Computed values

Q: What does GGA-PBE give for ordered In0.5Ga0.5P0.5As0.5 [R3m] (under biaxial strain of -1.5% in the (0001) plane)?
A: The energy relative to the unstrained cell is 4.970 meV/atom and the mean in-plane stress, positive in tension is -2.115 GPa.

Task: estimate the DFT-LDA result for ordered Ga0.5Al0.5N [P3m1] (applied [11-20]–[1-100] shear of +2.25%).
Answer: energy relative to the unstrained cell 2.015 meV/atom and shear stress 2.692 GPa